Simulation summary

## rhombohedral Zr₃SbS₈ (R3̄m, no. 166)
r2SCAN+rVV10 results
principal component of the electric field gradient at the zirconium site: -0.74 ×10²¹ V/m²
EFG asymmetry parameter η at the Zr site: 0.91
magnitude of the Zr quadrupole coupling constant: 3.13 MHz
highest zero-field quadrupole resonance frequency of the Zr nuclei: 0.841 MHz
principal component of the electric field gradient at the antimony site: -3.52 ×10²¹ V/m²
EFG asymmetry parameter η at the Sb site: 0.00

## monoclinic Er₃ONS₂ (C2/m, no. 12)
r2SCAN results
S 3p PDOS per atom integrated over occupied states: 4.8
barycentre of the filled part of the S 3p band referenced to the valence band edge Ev: -2.17 eV

## tetragonal FrK₂TaTe₄ (I4̄2m, no. 121)
r2SCAN+rVV10 results
principal component of the electric field gradient at the tantalum site: 0.106 ×10²¹ V/m²
EFG asymmetry parameter η at the Ta site: 0.00
magnitude of the Ta quadrupole coupling constant: 8.11 MHz
highest zero-field quadrupole resonance frequency of the Ta nuclei: 1.74 MHz
principal component of the electric field gradient at the tellurium site: 3.06 ×10²¹ V/m²
EFG asymmetry parameter η at the Te site: 0.17

## monoclinic Ba₇B₄S₁₃ (C2/c, no. 15)
r2SCAN+rVV10 results
electron DOS effective mass: 4.2 mₑ
Nc at 300 K: 2.2e+20 cm^-3
energy offset of the second conduction band from the first: 0.05 eV
valence-band hole effective mass: 15 mₑ
density of states effective mass of holes: 10 mₑ
valence-band effective DOS at 300 K: 8.2e+20 cm^-3

## orthorhombic CrNiP₂ (Pmc2₁, no. 26)
r2SCAN results
principal component of the electric field gradient at the chromium site: 3.89 ×10²¹ V/m²
EFG asymmetry parameter η at the Cr site: 0.90
magnitude of the Cr quadrupole coupling constant: 14.1 MHz
highest zero-field quadrupole resonance frequency of the Cr nuclei: 7.94 MHz
principal component of the electric field gradient at the nickel site: 0.81 ×10²¹ V/m²
EFG asymmetry parameter η at the Ni site: 0.46

## tetragonal KTl₃F₆ (I4/m, no. 87)
r2SCAN results
shortest Tl–F distance: 2.17 Å
shortest K–F distance: 2.53 Å

## tetragonal CaFeRhC₂ (I4̄m2, no. 119)
r2SCAN results
imaginary part of the interband dielectric function at 0.5 eV: 25
imaginary part of the interband dielectric function at 0.75 eV: 26
imaginary part of the interband dielectric function at 1 eV: 26
imaginary part of the interband dielectric function at 1.25 eV: 20
imaginary part of the interband dielectric function at 1.5 eV: 17
imaginary part of the interband dielectric function at 2 eV: 15

## orthorhombic Y₄InSe₃ (Cmmm, no. 65)
r2SCAN+rVV10 results
cell volume per atom: 25.2 Å³ per atom

## tetragonal Sr₅Pt₂Ag (I4/mcm, no. 140)
r2SCAN results
ρλ figure of merit along the worst transport axis: 36.5 ×10⁻¹⁶ Ω m²

## cubic Ag₃ZrTe₄ (P4̄3m, no. 215)
r2SCAN+rVV10 results
shortest Ag–Te distance: 2.76 Å
shortest Zr–Te distance: 2.81 Å

## tetragonal trilithium niobate (Li₃NbO₄) (I4/mmm, no. 139)
r2SCAN shifted to the HSE06 gap results
ordinary refractive index at 589 nm: 2.07
refractive index nc at 589 nm: 2.30

## rhombohedral K₄MgBr₆ (R3̄c, no. 167)
r2SCAN + SOC results
VB spin splitting: 0.00 meV
valence-band spin-splitting coefficient α: 0.00 eV Å
spin splitting of the conduction band: 0.00 meV
CB spin-splitting coefficient α: 0.00 eV Å

## tetragonal Mg₂Au₂Zn (P4/mbm, no. 127)
r2SCAN results
ΔHf: -0.43 eV atom⁻¹

## Co2RuTa4Se12 (C2/m)
r2SCAN+rVV10 results
electronic DOS at the Fermi energy: 0.22 per eV per atom

## orthorhombic KNa₅P₂ (Immm, no. 71)
HSE06 results
computed lowest direct bandgap: 0.50 eV
computed band gap in the presence of spin-orbit coupling: 0.50 eV

## tetragonal BaRhSn₂Ge (I4mm, no. 107), recoil-free γ-ray resonance absorption by tin-119
r2SCAN results
Sn IS vs. CaSnO₃ or SnO₂: 2.13 mm/s
quadrupole splitting ΔEQ of Sn: -2.03 mm/s
principal component of the electric field gradient at the tin site: 24.4 ×10²¹ V/m²
EFG asymmetry parameter η at the Sn site: 0.06